Calculated properties

[LDA] YAl3N4 in #139: ΔEf = -1.43 eV per atom
[LDA] NaInF4 in #166 (remark: doubtful: it includes the strain energy of another functional's geometry): ΔEf = -2.76 eV per atom
[LDA] ordered Al3Si0.5Ge0.5 in #187: ΔEf = 0.10 eV per atom
[LDA] Hf3SiO8 in #71 (remark: doubtful: it includes the strain energy of another functional's geometry): ΔEf = -3.53 eV per atom
[PBE] ScB2N3 in #12: ΔEf = -1.10 eV per atom
[LDA] 1T-titanium(IV) selenide in #164 (remark: doubtful: it includes the strain energy of another functional's geometry): ΔEf = -1.18 eV per atom
[PBE] ordered Zn0.25Cd0.75O in #221: ΔEf = -1.02 eV per atom
[LDA] Pd8SnPb3Ge4 in #8: ΔEf = -0.42 eV per atom
[PBEsol] NiCuAl2 in P4/mmm: ΔEf = -0.46 eV per atom
[PBE] Hf2Ti3MoN6 in #8 (remark: doubtful: it includes the strain energy of another functional's geometry): ΔEf = -1.66 eV per atom
[PBEsol] FeMoSi2 in #4: ΔEf = -0.44 eV per atom
[MACE-MPA-0 (machine-learned potential)] Lu3NbO7 in #63: ΔEf = -3.48 eV per atom